First-principles data

a fit to the RPA's screening (on r2SCAN's bands) predicts that C1 Hf3 O4 in No. 62 has a reciprocal screening length of 1.49 Å⁻¹.
a fit to the RPA's screening (on r2SCAN's bands) predicts that calcite-type GaBO3 in No. 167 has a reciprocal screening length of 1.54 Å⁻¹.
a fit to the RPA's screening (on r2SCAN's bands) predicts that Li5AlO4 in Pmmn has a reciprocal screening length of 1.34 Å⁻¹.
a fit to the RPA's screening (on r2SCAN's bands) predicts that Rb2PdGeO4 in P42/n has a reciprocal screening length of 1.23 Å⁻¹.
a fit to the RPA's screening (on r2SCAN's bands) gives ordered In0.75Al0.25As in No. 215 a reciprocal screening length of 1.16 Å⁻¹.
a fit to the RPA's screening (on r2SCAN's bands) gives Al3 Be12 Mg12 P47 Si22 in No. 1 a reciprocal screening length of 1.22 Å⁻¹.
a fit to the RPA's screening (on r2SCAN's bands) predicts that Al2 Br2 Li3 Sb1 Te2 in No. 119 has a reciprocal screening length of 1.11 Å⁻¹.
a fit to the RPA's screening (on r2SCAN's bands) gives NaTiS4 in P21/c a reciprocal screening length of 1.24 Å⁻¹.
a fit to the RPA's screening (on r2SCAN's bands) predicts that Ca1 Se4 Y2 in No. 122 has a reciprocal screening length of 1.29 Å⁻¹.
a fit to the RPA's screening (on r2SCAN's bands) predicts that Ag2HgGeS4 in Pc has a reciprocal screening length of 1.24 Å⁻¹.
a fit to the RPA's screening (on r2SCAN's bands) predicts that Al1 P1 in No. 61 has a reciprocal screening length of 1.19 Å⁻¹.
a fit to the RPA's screening (on r2SCAN's bands) predicts that Ba1 Ca1 Si1 in No. 129 has a reciprocal screening length of 1.13 Å⁻¹.
a fit to the RPA's screening (on r2SCAN's bands) predicts that Cl1 Ga1 Mg1 S3 Zn1 in No. 7 has a reciprocal screening length of 1.23 Å⁻¹.
a fit to the RPA's screening (on r2SCAN's bands) gives Al3 Br2 Li2 Na1 Sb2 Te2 in No. 115 a reciprocal screening length of 1.09 Å⁻¹.
a fit to the RPA's screening (on r2SCAN's bands) gives Cs2Rb3Sr2Ta2O8F3 in P-1 a reciprocal screening length of 1.26 Å⁻¹.
a fit to the RPA's screening (on r2SCAN's bands) gives Ag1 F2 Tl1 in No. 166 a reciprocal screening length of 1.32 Å⁻¹.